DFT results

formula  space group  case  theory  remark  result
AlAs (aluminum arsenide)  -  H–vacancy defect pair (H(i)–V(As)), charge -1, Cs symmetry, atom: the defect's H, with 2 Al as neighbours  r2SCAN  -  highest single-atom vibrational wavenumber with all other atoms frozen 1702 cm⁻¹; Einstein wavenumber along the intermediate principal axis (all other atoms fixed) 526 cm⁻¹; single-atom vibrational frequency in the softest direction with all other atoms frozen 492 cm⁻¹
hexagonal lanthanum oxide  -  N–F defect pair (N(O)–F(O)), charge -2, at a 6-fold site of O and a 4-fold site of O, C1 symmetry, atom: the defect's N, with 4 La as neighbours  r2SCAN  -  highest single-atom vibrational wavenumber with all other atoms frozen 529 cm⁻¹; Einstein wavenumber along the intermediate principal axis (all other atoms fixed) 420 cm⁻¹; single-atom vibrational frequency in the softest direction with all other atoms frozen 359 cm⁻¹
bixbyite In2O3  Ia-3  Mo on In's site next to interstitial O, charge 0, C1 symmetry, atom: the defect's O, with 1 Mo, 2 In and 4 O as neighbours  r2SCAN  -  highest single-atom vibrational wavenumber with all other atoms frozen 711 cm⁻¹; Einstein wavenumber along the intermediate principal axis (all other atoms fixed) 517 cm⁻¹; single-atom vibrational frequency in the softest direction with all other atoms frozen 268 cm⁻¹
InP (indium phosphide)  -  P–P defect pair (P(In)–P(In)), charge 0, C1 symmetry, atom: the defect's P with the longer distance to its nearest P, with 3 P as neighbours  r2SCAN  further local modes may be missing  highest single-atom vibrational wavenumber with all other atoms frozen 295 cm⁻¹; Einstein wavenumber along the intermediate principal axis (all other atoms fixed) 286 cm⁻¹; single-atom vibrational frequency in the softest direction with all other atoms frozen 244 cm⁻¹
diamond (carbon)  -  Sn–B defect pair (Sn(C)–B(C)), charge 0, C3v symmetry, atom: the defect's B, with 3 C and 1 Sn as neighbours  PBEsol at r²SCAN's lattice  -  highest single-atom vibrational wavenumber with all other atoms frozen 1024 cm⁻¹
sapphire (alumina)  -  Ga–C defect pair (Ga(Al)–C(O)), charge +3, C1 symmetry, atom: the defect's C, with 2 O, 1 Ga and 2 Al as neighbours  r2SCAN  -  highest single-atom vibrational wavenumber with all other atoms frozen 901 cm⁻¹; Einstein wavenumber along the intermediate principal axis (all other atoms fixed) 778 cm⁻¹; single-atom vibrational frequency in the softest direction with all other atoms frozen 581 cm⁻¹
AlN (aluminum nitride)  -  substitutional P impurity at the Al site, charge +2, C3v symmetry, atom: the defect's P, with 4 N as neighbours  HSE06 at r²SCAN's lattice  -  highest single-atom vibrational wavenumber with all other atoms frozen 604 cm⁻¹
diamond-cubic Ge  Fd-3m  P on Ge's site next to P on Ge's site, at the measured lattice, charge 0, D3d symmetry, atom: the other of the defect's two P, with 3 Ge and 1 P as neighbours  r2SCAN  a nearby empty level may soften the modes too much; the cell may be too small; may depend on the cell's size and k-points  highest single-atom vibrational wavenumber with all other atoms frozen 317 cm⁻¹; Einstein wavenumber along the intermediate principal axis (all other atoms fixed) 317 cm⁻¹; single-atom vibrational frequency in the softest direction with all other atoms frozen 156 cm⁻¹
GaAs (gallium arsenide)  -  Si–Mg defect pair (Si(Ga)–Mg(Ga)), charge 0, Cs symmetry, atom: the defect's Si, with 4 As as neighbours  r2SCAN  -  highest single-atom vibrational wavenumber with all other atoms frozen 357 cm⁻¹; Einstein wavenumber along the intermediate principal axis (all other atoms fixed) 343 cm⁻¹; single-atom vibrational frequency in the softest direction with all other atoms frozen 335 cm⁻¹
Si (silicon)  -  Li–Sn defect pair (Li(i)–Sn(Si)), charge +1, C2v symmetry, atom: the defect's Li, with 9 Si and 1 Sn as neighbours  HSE06 at r²SCAN's lattice  -  highest local vibrational mode (LVM) frequency with only this atom allowed to move (64-site supercell, single-k-point sampling) 403 cm⁻¹
tungstenite (tungsten disulfide)  P63/mmc  H–vacancy defect pair (H(i)–V(W)), 2H polytype, at the measured lattice, charge 0, Cs symmetry, atom: the defect's H, with 1 S as neighbours  r2SCAN  -  highest single-atom vibrational wavenumber with all other atoms frozen 2537 cm⁻¹; Einstein wavenumber along the intermediate principal axis (all other atoms fixed) 698 cm⁻¹; single-atom vibrational frequency in the softest direction with all other atoms frozen 658 cm⁻¹
hexagonal boron nitride  -  vacancy–C defect pair (V(N)–C(B)), at the measured lattice, charge 0, Cs symmetry, atom: the defect's C, with 2 N as neighbours  HSE06  -  highest single-atom vibrational wavenumber with all other atoms frozen 1003 cm⁻¹
4H-SiC  P63mc  S on C's site next to S on C's site, 4H polytype, charge 0, Cs symmetry, atom: the defect's S, with 4 Si as neighbours  HSE06 at r²SCAN's lattice  -  highest single-atom vibrational wavenumber with all other atoms frozen 409 cm⁻¹
ZnO (zinc oxide)  -  Li interstitial, charge +1, C3v symmetry, atom: the defect's Li, with 3 O and 6 Zn as neighbours  PBEsol at r²SCAN's lattice  -  highest single-atom vibrational wavenumber with all other atoms frozen 492 cm⁻¹
ZrSiO4  I41/amd  P on Si's site next to interstitial H, charge 0, Cs symmetry, atom: the defect's H, with 1 P as neighbours  r2SCAN  -  highest single-atom vibrational wavenumber with all other atoms frozen 2568 cm⁻¹; Einstein wavenumber along the intermediate principal axis (all other atoms fixed) 1478 cm⁻¹; single-atom vibrational frequency in the softest direction with all other atoms frozen 1051 cm⁻¹